Simulation summary

Compound & Symmetry & Method & Heat of formation [eV per atom] \\
\hline
Nb$_{3}$Rh$_{11}$Cu$_{4}$ & Cmmm, #65 & r²SCAN & -0.37 \\